crystal; space group; system; theory; remark; result
disilicon dinitride oxide; Cmc21; P on the Si site neighboring C on the N site, charge +1, C1 symmetry, atom: the defect's P, with 1 O, 2 N and 1 C as neighbours; r2SCAN meta-GGA; -; "on-site force constant along the stiffest axis (all other atoms fixed) 51.9 eV/Å²; on-site IFC (intermediate axis, other atoms fixed) 46.5 eV/Å²; on-site force constant along the softest direction (all other atoms fixed) 45.3 eV/Å²"
product complex (PC) for the ligand exchange TaH2(CH3O)3(g) + AlH3(g) → TaH3(CH3O)2(g) + AlH2(CH3O)(g); -; singlet spin state; ωB97X-D3(BJ); -; "relative entropy at 298 K and 1 bar (vs. separated reactants) -164.4 J/(mol K); O···Al separation in the additional bonding contact between the reactants 1.85 Å; Mayer bond order of the additional O–Al bond between the two reactants 0.63; sum of Hirshfeld charges on the atoms of the first reactant 0.09 e"
clean Ge(001)-2×1; -; reaction GeH3CH3(g) → GeH2CH3* + H* (dissociative adsorption) at neighbouring atoms of two dimers in one row (bare Ge and bare Ge), 2.56 nm² cell; RPBE//r2SCAN+rVV10; not checked against measurements; "adsorption energy before reaction (negative if bound) 0.17 eV; energy of the product relative to the separated reactants -0.76 eV"
Al diffusion along the coincidence interface of Cu(111) with bcc Ta(110); -; matched at 14:10 surface cells, rotated by 10.2°, Ta strained by 3.1% and -2.7%; DFT (PBEsol); "the same calculation in r2SCAN missed its lab check; an idealized interface; may depend on the cell's width"; "total activation energy for diffusion along [-101] 1.62 eV; total activation energy for diffusion along [1-21] 1.62 eV; minimum activation energy over directions, referenced to bulk diffusion -0.36 eV; Ea,gb(min) − Ea,bulk + ΔE_seg -0.40 eV"
nickel monoaluminide; Pm-3m; Bi diffusing by the vacancy mechanism, substitutional on the Al site, paired with V_Al; optB86b-vdW on r2SCAN geometries; "not checked against measurements; in the lowest pair an atom of Ni has filled the Al vacancy and left its own site empty"; impurity–vacancy binding energy (positive if attractive) 0.94 eV
the reaction Ru(Me-amd)2(CO)* → Ru(Me-amd)(CO)* + Me-amd* on Al/Ru-terminated RuAl(110); -; Me-amd: N,N'-dimethylacetamidinate; harmonic transition-state theory on RPBE//rev-vdW-DF2; -; "log10 k_fwd (s⁻¹) at 200 °C 11.4; log10 k_fwd (s⁻¹) at 300 °C 12.0; log10 k_fwd (s⁻¹) at 400 °C 12.3; log₁₀(k_−1/s⁻¹), reverse step, per site with θ = 1 for each reacting adsorbate, T = 300 °C 2.8"
HfO2; Pca21; Si on Hf's site next to Ta on Hf's site, charge -2, spin 1/2, about C1 symmetry, nucleus: O with 2 Hf at 2.01 to 2.21 Å and 1 Ta at 2.09 Å, 2.09 Å from the atom with the most spin; PBEsol on HSE06 geometries; the electron may be partly the host's own; "¹⁷O hyperfine coupling (Axx + Ayy + Azz)/3 3.29 MHz; anisotropic ¹⁷O hyperfine coupling constant b (A∥ = a + 2b) -2.35 MHz; Voronoi atomic spin population ρ 0.030 electrons"
single Ga atom on freestanding 1H-phase MoTe2 monolayer with two Te vacancies on opposite faces at nearest sites; -; -; HSE06+rVV10 on r2SCAN+rVV10 geometries; "not checked against measurements; a trap on the path costs more to leave; leaving the opening costs more"; energy barrier for passing through the monolayer from the landing site 0.27 eV
hexagonal lanthanum oxide; P-3m1; native O interstitial neighboring Ge on the La site, charge +2, spin 1/2, about C1 symmetry, nucleus: Ge with 4 O at 1.76 to 1.81 Å, part of the defect, 2.79 Å from the atom with the most spin; PBEsol on HSE06 geometries; -; "germanium-73 quadrupole coupling constant (QCC) -34.5 MHz; Voronoi atomic spin population ρ 0.000 electrons"
3C-silicon carbide; -; Au on the Si site, 3C polytype, charge +1, spin 1, about C1 symmetry, nucleus: C with 4 Si at 1.88 to 1.89 Å, 5.48 Å from the atom with the most spin, mean of 2 alike; HSE06 hybrid DFT; the ground state is unsure; "principal ¹³C hyperfine coupling constant of smallest magnitude 5.23 MHz; ¹³C hyperfine tensor eigenvalue with the second-largest absolute value 5.27 MHz; ¹³C hyperfine principal value Azz (largest in magnitude) 11.7 MHz; core-polarization contribution to the ¹³C isotropic hyperfine coupling constant -2.18 MHz"
bulk AlP (F-43m) in which Te substitutes for 6.25% of the P (N_Te = 1.5×10²¹ cm⁻³); -; neutral dopants in a periodic supercell, undoped r2SCAN lattice parameters, without SOC; HSE06 on r2SCAN geometries; not checked against measurements; EF − EC 0.491 eV
interstitial O near the interface in model 2 of a-SiO2 on a-InGaZnO4; -; 5.2 Å from interface 2 in a-InGaZnO4, bonded to 1 O for q = +2 and to 1 Si + 2 Zn for q = -2, EF at the VBM of a-InGaZnO4, relative to O2 molecules; r2SCAN meta-GGA; "one site in one model; the defect moves or rebonds away from this site; not checked against measurements"; E_form(q = 0) 1.07 eV
a 3-atom Rh cluster on bare monoclinic ZrO2(-111); -; unreacted with the surface; r2SCAN+rVV10; this method missed its lab check; E(heaped or upright) − E(flat-lying) 0.29 eV
Si0.5Ge0.5(100)-(2×1), with one H on each dimer atom; -; etch step F2(g) → F (on a further Si) + F (on the site's own Ge), with the surface's Si-Ge and Ge-Si parted, and Si-Ge formed (the first reaction of F2 near the Ge-Ge back bond of (*Ge)(*Si)(*SiH)GeH), at a site with one Ge that starts bonded to H at 1.54, Si at 2.40, Si at 2.46 and Ge at 2.44 Å, 1.22 nm² cell; RPBE//r2SCAN+rVV10; "not checked against measurements; one random arrangement of the alloy"; E(product) − E(separated reactants) -5.33 eV
Si3H8* → SiH3SiHSiH3* + H* on Si-terminated C54-TiSi2(111) with preadsorbed N(CH3)2 at 3.7 nm⁻²; -; 1.36 nm² of surface per periodic cell; r2SCAN+rVV10//rev-vdW-DF2; "the same calculation in rev-vdW-DF2 missed its lab check on clean surfaces' barriers; the surface itself rearranges; the layer rearranges into a higher form than its reference, and a lower one may exist"; reverse barrier referenced to the products adsorbed separately 0.51 eV
vanadium on Mo's site beside O on S's site in free-standing monolayer 2H-MoS2; -; -; dielectric-dependent range-separated hybrid r2SCAN; "a charge is only barely stable; such values missed their lab check"; "ε(0/+) − Ev 0.14 eV; donor ionization energy (0/+) 2.62 eV; ε(+1/0) vs. vacuum -6.52 eV"